DFT results

When a neutral Hf vacancy in ScHf2Fe9 in R-3m (36-atom cell, from the pure elements) is calculated with r²SCAN, the ΔEf is 4.34 eV.

When a (10-10)-oriented LaScNiP₂ surface in P6₃mc, #186 (film thickness 10.4 Å) is calculated with MACE-MPA-0 (machine-learned potential), the surface energy γ is 1.63 J/m².

When a zinc atom occupying an aluminum lattice site (site 2 of 3) in In₂Al₃P₅ in Cm, #8 (1/9 substitution) is calculated with HSE06, the calculated largest gap near EF is 2.181 eV and the calculated HOMO-LUMO gap is 0.000 eV.

When Pd8In in I4/mmm is calculated with GGA-PBEsol, the elastic constant C33 is 231.9 GPa, the elastic constant C44 is 83.86 GPa, the ω_max(Γ) of the simulation cell is 198.4 1/cm, the Poisson's ratio (Voigt–Reuss–Hill average) is 0.368, the longitudinal acoustic velocity (polycrystalline average) is 4.720 km s⁻¹ and the transverse sound velocity vt of the polycrystalline aggregate is 2.155 km s⁻¹.

We ran HSE06 on a (10-10)-oriented AuPd₂InSn₂ surface in P-3m1, #164 (film thickness 11.9 Å) and found that its calculated band-gap energy is 0.00 eV.

We ran r2SCAN+D3(BJ) on a nanosheet of TeSe₂ in C2/m, #12 (4L) and found that its CBM depth below vacuum is 4.16 eV.

We ran GGA-PBEsol on a (110)-oriented WCo₅Al₄ surface in P4/mmm, #123 (film thickness 3.9 Å) and found that its surface energy γ is 2.58 J/m².

When Pt substituting for Ni (next to 1 Ge, 3 Ni, 6 Ru and 4 Si) in Ru2Ni5Ge2Si2 in P3m1 (1 in 15) is calculated with MS-PBEl, the DOS within ~0.4 eV of EF is 0.578 states/eV per atom.

We ran HSE06 on Y₄CBi₂ in Fmmm, #69 and found that its average volume per atom is 26.5 Å³/atom.

When a (100)-oriented BaLaFeO₄ surface in I4mm, #107 (film thickness 9.4 Å) is calculated with HSE06, the magnetization M is 0.71 μB per atom.

When a (010)-oriented ScHf₂NiCu₂Al₃ surface in Amm2, #38 (film thickness 22.3 Å) is calculated with GGA-PBEsol, the DOS within ~0.2 eV of EF is 0.712 states/eV per atom.

We ran r²SCAN on CaAg₂In in Fm-3m, #225 and found that its average volume per atom is 21.5 Å³/atom.